Compound & Space group & Functional & Net moment [μB per atom] \\
\hline
U₄SeS & #187 & DFT-r2SCAN & 0.00 \\
cadmium oxalate & #141 & r2SCAN+rVV10 & 0.00 \\